DFT results

Crystal & Space group & System & Functional & Remark & Result & experimental value \\
\hline
AgCuHgSnS4 & I-4 & - & DFT-r2SCAN & - & calculated band-gap energy 0.00 eV & - \\
ordered Mg0.25Zn0.75Se & I-42m & - & HSE06 with spin-orbit coupling where it matters, averaged at 300 K, over all directions & - & HSE06 mean hole effective mass m_h* 0.77 m_0 & - \\
Sc4Ge2C & I4/mmm & - & DFT-r2SCAN & - & elongation of the Wulff shape 1; ECS flatness 1.433; percentage of total facet area from the dominant form in the equilibrium morphology 42 %; weighted surface energy γ̄ (Wulff shape) 1.22 J m⁻²; formation energy of a 5-nanometer particle -0.689 eV atom⁻¹; sphericity of the Wulff shape 0.86 & - \\
monoclinic As2Se3 & P2_1/c & - & DFT-HSE06 & - & calculated direct gap E_g^dir 2.25 eV & As2Se3 (phase not stated): smallest direct gap = 2.2 eV (single crystal, optical absorption and photoconduction) \\
ordered Mg0.0625Zn0.9375BeSe2 & I-4 & - & B3LYP & - & heat of formation -0.97 eV atom⁻¹ & - \\
rock-salt TiN & Fm-3m & (100) surface & RPBE & on (100), next to N and Ti & dissociative adsorption barrier of gas-phase H2 (RPBE) 1.041 eV; H2 dissociation TS energy (RPBE) 1.04 eV; RPBE energy of H2 fragments coadsorbed on neighboring sites 0.97 eV & - \\
defect pyrochlore PbTcO3 & - & - & DFT-r2SCAN & - & shear modulus 77 GPa; Young's modulus E 199 GPa & - \\
Li2GeO3 & Cmc2_1 & - & DFT-r2SCAN & - & magnetic moment 0.00 μB per atom & - \\
AlWO4 & C2/m & - & DFT-r2SCAN & - & calculated band-gap energy 1.41 eV & - \\
TbO(NO3) & P-42_1m & - & r2SCAN+rVV10 & - & V/N 12.5 Å^3/atom & - \\
Nb36CrSi23 & Pmm2 & - & DFT-r2SCAN & - & magnetic moment 0.04 μB per atom & - \\
Ti5Ru & P4/mmm & - & DFT-r2SCAN & - & magnetic moment 0.00 μB per atom & - \\
Sr2SnSe4 & Ama2 & - & r2SCAN+rVV10 & - & crystallographic density D_x 4.79 g/cm3; energy above the convex hull of competing phases 13 meV/atom; atomization energy per atom 4.12 eV atom⁻¹ & - \\
Gd7Sc8VO16 & R-3m & - & DFT-r2SCAN & - & heat of formation -2.98 eV atom⁻¹ & - \\
Cr3Ir & Pm-3n & (100) slab & DFT-r2SCAN & - & γ_surf 2.49 J m⁻² & - \\
Na2ZrI6 & R-3 & - & HSE06+D3 & - & calculated direct gap E_g^dir 2.57 eV; calculated SOC-corrected band gap 2.21 eV; crystallographic density D_x 4.72 g/cm3; energy above the convex hull of competing phases -2 meV/atom & - \\
LiAg5Cd4 & P-1 & - & DFT-r2SCAN & - & shear modulus 23 GPa; Young's modulus E 63 GPa & - \\
AgGa5Te8 & P-42m & - & evGW0 from r2SCAN & - & minimum direct band gap (evGW0) 1.26 eV & - \\
CaAu3Sn2 & C2/m & - & DFT-r2SCAN & - & shear modulus 16 GPa; Young's modulus E 46 GPa & - \\
Ba2SmInSe5 & Cmc21 & - & r2SCAN+rVV10 & - & bulk modulus B_0 40 GPa & - \\
Cr3Rh7 & C2/m & neutral Rh vacancy & DFT-r2SCAN & - & vacancy-induced change in total magnetic moment 1.21 μ_B & - \\
Er3Rh2In3 & P-62m & (10-11) slab & DFT-r2SCAN & - & γ_surf 1.23 J m⁻² & - \\
wolframite NiWO4 & - & - & an estimate of the branch point (r2SCAN+U+rVV10) & by a rule for s and p bands & branch-point energy E_BP above the valence-band edge 1.46 eV & - \\
TiCuSi & Pnma & (101) slab & DFT-r2SCAN & - & γ_surf 2.14 J m⁻² & - \\